DFT results

Cd substituting for Zr in ZrTe (P-6m2) (1 in 18) was studied in HSE06 hybrid DFT, where its substitutional energy equals 3.03 eV.
Within GGA-PBEsol, Ta_Te in Ag₂TeSe₄ (Pbam, no. 55) (substitution level 1/4) is found to have a substitutional energy of -2.19 eV.
Within r2SCAN+D3(BJ), Hg_Ga (site 2 of 3) in In₃Ga₃SeTe₅ (Cm, no. 8) (substitution level 1/9) is found to have a substitutional energy of 1.11 eV.
Within GGA-PBEsol, N substituting for O (site 1 of 2) in CsK2YbP2O8 (P-3m1) (1 in 16) is found to have a substitutional energy of 5.41 eV.
Within HSE06 hybrid DFT, Pt_Mo (site 2 of 2) in MoN (P6₃/mmc, no. 194) (substitution level 1/16) (remark: doubtful) is found to have a substitutional energy of 4.78 eV.
P substituting for Se (next to 4 Cu) in Cu4TeSe5 (Pmmn) (1 in 20) was studied in WC (remark: doubtful: it includes the strain energy of another functional's geometry), where its substitutional energy equals 0.52 eV.
Within r2SCAN+SOC, Ga_Si (site 2 of 2) in Ti₁₀Ge₃Si₃ (Amm2, no. 38) (substitution level 1/6) (remark: doubtful: it includes the strain energy of another functional's geometry) is found to have a substitutional energy of 0.76 eV.
Bi_Te (site 4 of 4) in Ga₈Te₄SeS₃ (Pm, no. 6) (substitution level 1/8) was studied in r2SCAN+D4 (remark: doubtful), where its substitutional energy equals 1.48 eV.
Within SevenNet-0 (machine-learned potential), Br_Se in HfGeSe (P4/nmm, no. 129) (substitution level 1/16) is found to have a substitutional energy of 0.68 eV.
Within r2SCAN meta-GGA, Mn_Ir (site 3 of 3) in Ca₂Ir₄NiP₃ (P-4m2, no. 115) (substitution level 1/12) is found to have a substitutional energy of 0.61 eV.
Within GGA-PBEsol, In_Al (site 1 of 3) in RhCo₅Al₆ (P4/mmm, no. 123) (substitution level 1/24) is found to have a substitutional energy of 1.96 eV.
N_O (5-fold site) in Na₂BaMgP₂O₈ (P-3, no. 147) (substitution level 1/24) was studied in SevenNet-l3i5+D3(BJ) (machine-learned potential), where its substitutional energy equals 5.24 eV.